DFT results

formula & system & method & remark & result \\
\hline
As₂Se₃ in non-crystalline form & reaction As-As + HF → As-F + H-As of one molecule with one As-As bond, representative site, As–As bond 2.51 Å, attacked As bound to 2 Se and 1 As, leaving As bound to 2 Se and 1 As at 94° and 101° to the bond & r²SCAN on r²SCAN+rVV10 geometries & barely checked against measurements; a learned potential made the glass; probably about 0.2 eV too low, to judge by coupled cluster on molecules; the highest of 3 saddles; a higher saddle may lie on the way & transition state energy ETS (referenced to the free gas and pristine glass) 1.62 eV; ETS − E(lowest state of the molecule beside the bond) 1.78 eV \\
amorphous Si₄₀O₄₀N₁₈C₁₀H₁₄ cell representing SiOCN with 11 at.% H & reaction Si-N + H2S → Si-SH + H-N of one molecule with one Si-N bond, reaction at one 1.75 Å bond selected for a low product state, where the attacked Si has 2 O and 2 N ligands and the departing N binds 3 Si at 125° and 126° to that bond & PBE0-D3(BJ) on r²SCAN+rVV10 geometries & barely checked against measurements; the glass is a bond-switching model; probably about 0.2 eV too low, to judge by coupled cluster on molecules & transition state energy ETS (referenced to the free gas and pristine glass) 0.94 eV; ETS − E(lowest state of the molecule beside the bond) 1.57 eV \\
β-Si₃N₄(0001) bearing 6.0 NH₂ groups and 6.0 NH groups per nm² & reaction N-SiH2(NEt2)* + NH2 → N-SiH(NH2)(NEt2)* + H (ligand's substitution by a radical; following N-H* + SiH2(NEt2)2 → N-SiH2(NEt2)* + HNEt2; the grafted Si is bonded to one NH of the surface), 1.50 nm² supercell & RPBE//r²SCAN+rVV10 & not checked against measurements; a barrierless path may exist; a higher saddle may lie on the way; a lower path may exist & ΔETS with reactants at infinite separation as reference 0.24 eV; activation energy of the reverse reaction starting from the adsorbed products 0.71 eV \\
Ta₂O₅ in non-crystalline form & reaction Ta-O + H2S → Ta-SH + H-O of one molecule with one Ta-O bond, site selected for a low-lying product state, Ta–O distance 1.94 Å, first shell of 6 O for the attacked Ta and 2 Ta for the leaving O, Ta–O–Ta = 133° & r²SCAN on r²SCAN+rVV10 geometries & barely checked against measurements; a learned potential made the glass; other bonds change too; probably about 0.2 eV too low, to judge by coupled cluster on molecules; the search is unsure in glasses with a metal; the attacked bond doesn't fully break; a higher saddle may lie on the way & transition state energy ETS (referenced to the free gas and pristine glass) 4.18 eV \\
diamond (111) (H-terminated apart from the reacting site) & reaction NH3(g) → NH2* + H* (dissociative adsorption) at two neighbouring top atoms (bare C and bare C), 0.88 nm² supercell & HSE06-D3(BJ)//r²SCAN+rVV10 & r2SCAN+rVV10 missed its lab check on barriers; a spin crossing wasn't calculated; a structure isn't fully relaxed; its electronic state is in doubt & ΔETS with reactants at infinite separation as reference 0.40 eV \\
amorphous SiO₂ with one OH group per six Si atoms (Si₃₆O₇₅H₆ model) & reaction Si-OH + HBr → Si-Br + H2O of one molecule with one Si-OH bond, lowest obtained in a survey of bonds of the same type & r²SCAN on r²SCAN+rVV10 geometries & barely checked against measurements; the glass is a bond-switching model; probably about 0.2 eV too low, to judge by coupled cluster on molecules & transition state energy ETS (referenced to the free gas and pristine glass) 0.93 eV \\
fluorinated silica glass (SiOF) at 7 at.% F (simulated as Si₃₆F₈O₆₈) & reaction Si-O + HBr → Si-Br + H-O of one molecule with one Si-O bond, lowest obtained in a survey of bonds of the same type & rev-vdW-DF2 on r²SCAN+rVV10 geometries & barely checked against measurements; the glass is a bond-switching model; probably about 0.2 eV too low, to judge by coupled cluster on molecules & transition state energy ETS (referenced to the free gas and pristine glass) 0.88 eV \\
GeS₂ in non-crystalline form & reaction S-S + HBr → S-Br + H-S of one molecule with one S-S bond, at one 2.06 Å bond picked for a low transition state, with the attacked S bonded to 1 S and 1 Ge, and the leaving S to 2 S at an angle of 107° to the bond & r²SCAN on r²SCAN+rVV10 geometries & barely checked against measurements; a learned potential made the glass; probably about 0.2 eV too low, to judge by coupled cluster on molecules; the highest of 3 saddles; a higher saddle may lie on the way & transition state energy ETS (referenced to the free gas and pristine glass) 1.18 eV; ETS − E(lowest state of the molecule beside the bond) 1.23 eV \\
Y₂Si₂O₇ in non-crystalline form & reaction Y-O + NH3 → Y-NH2 + H-O of one molecule with one Y-O bond, lowest obtained in a survey of bonds of the same type & PBE0-D3(BJ) on r²SCAN+rVV10 geometries & barely checked against measurements; a learned potential made the glass; probably about 0.2 eV too low, to judge by coupled cluster on molecules; the search is unsure in glasses with a metal; the attacked bond doesn't fully break & transition state energy ETS (referenced to the free gas and pristine glass) -0.18 eV \\
Si₂N₂O in non-crystalline form & reaction Si-N + CH3OH → Si-OCH3 + H-N of one molecule with one Si-N bond, 3 typical bonds, averaged & rev-vdW-DF2 on r²SCAN+rVV10 geometries & barely checked against measurements; a learned potential made the glass; probably about 0.2 eV too low, to judge by coupled cluster on molecules; at some sites the attacked bond doesn't fully break & transition state energy ETS (referenced to the free gas and pristine glass) 3.15 eV \\
phosphosilicate glass (P/Si molar ratio 0.125, simulated as Si₃₂P₄O₇₄) & reaction P=O + HCl → P(Cl)-OH of one molecule with one P=O bond, 3 typical bonds, averaged & PBE0-D3(BJ) on r²SCAN+rVV10 geometries & barely checked against measurements; the glass is a bond-switching model; probably about 0.2 eV too low, to judge by coupled cluster on molecules; many such bonds gave no path & transition state energy ETS (referenced to the free gas and pristine glass) 1.29 eV; ETS − E(lowest state of the molecule beside the bond) 1.51 eV \\
amorphous silicon oxycarbide with 9% C and no H (modelled as Si42C10O64) & reaction Si-O + CH3OH → Si-OCH3 + H-O of one molecule with one Si-O bond, at one 1.67 Å bond picked for a low transition state, with the attacked Si bonded to 4 O, and the leaving O to 2 Si at an angle of 133° to the bond & r²SCAN on r²SCAN+rVV10 geometries & barely checked against measurements; the glass is a bond-switching model; probably about 0.2 eV too low, to judge by coupled cluster on molecules & transition state energy ETS (referenced to the free gas and pristine glass) -0.12 eV \\
MgSiO₃ in non-crystalline form & reaction Mg-O + NH3 → Mg-NH2 + H-O of one molecule with one Mg-O bond, 3 typical bonds, averaged & r²SCAN+rVV10 & barely checked against measurements; a learned potential made the glass; probably about 0.2 eV too low, to judge by coupled cluster on molecules; the search is unsure in glasses with a metal; at some sites the attacked bond doesn't fully break; at some sites a higher saddle may lie on the way & transition state energy ETS (referenced to the free gas and pristine glass) 2.13 eV \\
Hf₂Si₂O₅N₂ in non-crystalline form & reaction Si-O + NH3 → Si-NH2 + H-O of one molecule with one Si-O bond, cleaving one typical 1.6 Å bond, attacked Si center with 2 O and 2 N ligands, leaving O linked to 1 Si and 2 Hf, angles to the bond at the leaving atom 94° and 154° & rev-vdW-DF2 on r²SCAN+rVV10 geometries & barely checked against measurements; a learned potential made the glass; other bonds change too; probably about 0.2 eV too low, to judge by coupled cluster on molecules; the search is unsure in glasses with a metal; the highest of 3 saddles; a higher saddle may lie on the way & transition state energy ETS (referenced to the free gas and pristine glass) 2.43 eV \\
α-cristobalite SiO2(101) with 4.9 NH2 per nm² & etch step (*O)3Si(NH2) + HCl(g) → (*O)3SiCl + NH3(g) (HCl replacing NH2), 1.63 nm² cell & RPBE//r²SCAN+rVV10 & r2SCAN+rVV10 missed its lab check on barriers; a higher saddle may lie on the way; a lower path may exist; the saddle covers only a later part of the step; the surface is metastable, as it has a lower form & saddle-point energy relative to the separated-reactant asymptote 0.97 eV \\
porous carbon-doped oxide (SiCOH) with a methyl-to-silicon ratio of 2:3 (Si₂₇C₁₈O₄₅H₅₄ supercell) & reaction Si-CH3 + HBr → Si-Br + CH4 of one molecule with one Si-CH3 bond, one bond chosen as representative, 1.84 Å long, coordination 3 O + 1 C at the attacked Si and 3 H + 1 Si at the leaving C, angles to the bond at that C 110°, 111°, 111° & rev-vdW-DF2 on r²SCAN+rVV10 geometries & barely checked against measurements; the glass is a bond-switching model; probably about 0.2 eV too low, to judge by coupled cluster on molecules & transition state energy ETS (referenced to the free gas and pristine glass) 1.49 eV; ETS − E(lowest state of the molecule beside the bond) 1.88 eV \\
borophosphosilicate glass with three B and two P to 14 Si (modelled as Si28B6P4O75) & reaction B-O + CH3OH → B-OCH3 + H-O of one molecule with one B-O bond, lowest found in a search over such bonds & rev-vdW-DF2 on r²SCAN+rVV10 geometries & barely checked against measurements; the glass is a bond-switching model; probably about 0.2 eV too low, to judge by coupled cluster on molecules & transition state energy ETS (referenced to the free gas and pristine glass) 0.31 eV \\
La₂O₃ in non-crystalline form & reaction La-O + H2O → La-OH + H-O of one molecule with one La-O bond, at one 2.45 Å bond chosen for a low-lying TS, where the attacked La has 6 O neighbors and the leaving O has 4 La, at 91°, 102° and 152° to the bond & r²SCAN on r²SCAN+rVV10 geometries & barely checked against measurements; a learned potential made the glass; other bonds change too; probably about 0.2 eV too low, to judge by coupled cluster on molecules; the search is unsure in glasses with a metal; the attacked bond doesn't fully break & transition state energy ETS (referenced to the free gas and pristine glass) -1.21 eV \\
Cl-covered Ge(001)-2×1 & reaction SiH2(g) + Cl* → SiH2Cl* (insertion in a surface bond) at a surface Ge atom, 2.56 nm² cell & RPBE//r²SCAN+rVV10 & not checked against measurements; a barrierless path may exist; a lower path may exist; a structure isn't fully relaxed; other bonds change too & ΔETS with reactants at infinite separation as reference -0.23 eV \\
CaMgSi₂O₆ in non-crystalline form & reaction Ca-O + NH3 → Ca-NH2 + H-O of one molecule with one Ca-O bond, single typical site, bond length 2.41 Å, first shell of target Ca: 7 O, of leaving O: 1 Si and 3 Ca, angles to the bond at O: 98°, 101°, 161° & r²SCAN+rVV10 & barely checked against measurements; a learned potential made the glass; other bonds change too; probably about 0.2 eV too low, to judge by coupled cluster on molecules; the search is unsure in glasses with a metal; the attacked bond doesn't fully break; includes a lasting rearrangement of the glass & transition state energy ETS (referenced to the free gas and pristine glass) 1.34 eV \\
GeSe₂ in non-crystalline form & reaction Ge-Se + H2S → Ge-SH + H-Se of one molecule with one Ge-Se bond, at one 2.39 Å bond picked as typical, with the attacked Ge bonded to 4 Se, and the leaving Se to 1 Se and 1 Ge at an angle of 102° to the bond & r²SCAN on r²SCAN+rVV10 geometries & barely checked against measurements; a learned potential made the glass; probably about 0.2 eV too low, to judge by coupled cluster on molecules; the highest of 3 saddles; includes a lasting rearrangement of the glass & transition state energy ETS (referenced to the free gas and pristine glass) 1.72 eV \\
borosilicate glass with an atomic ratio B:Si = 4:15 (modeled as Si₃₀B₈O₇₂) & reaction Si-O + HCl → Si-Cl + H-O of one molecule with one Si-O bond, one typical bond, r = 1.61 Å, θ(Si–O–Si) = 144°, nearest neighbors of attacked Si: 4 O, of leaving O: 2 Si & rev-vdW-DF2 on r²SCAN+rVV10 geometries & barely checked against measurements; the glass is a bond-switching model; probably about 0.2 eV too low, to judge by coupled cluster on molecules & transition state energy ETS (referenced to the free gas and pristine glass) 1.44 eV; ETS − E(lowest state of the molecule beside the bond) 1.83 eV \\
Ga₂O₃ in non-crystalline form & reaction Ga-O + H2 → Ga-H + H-O of one molecule with one Ga-O bond, at one Ga–O–Ga bridge of 140° chosen for a low-energy transition state and product, scissile bond 1.78 Å, 4 O around the attacked Ga, 2 Ga around the leaving O & r²SCAN+rVV10 & barely checked against measurements; a learned potential made the glass; probably about 0.2 eV too low, to judge by coupled cluster on molecules; the search is unsure in glasses with a metal; reducing the cations instead may be far more favourable; the attacked bond doesn't fully break & transition state energy ETS (referenced to the free gas and pristine glass) 0.57 eV; ETS − E(lowest state of the molecule beside the bond) 0.35 eV \\
carbon-bridged OSG (SiCOH) with bridging CH₂:O = 1:3 (model Si₃₂C₁₆O₄₈H₃₂) & reaction Si-C + CH3OH → Si-OCH3 + H-C of one molecule with one Si-C bond, lowest obtained in a survey of bonds of the same type & PBE0-D3(BJ) on r²SCAN+rVV10 geometries & barely checked against measurements; the glass is a bond-switching model; probably about 0.2 eV too low, to judge by coupled cluster on molecules & transition state energy ETS (referenced to the free gas and pristine glass) 1.34 eV \\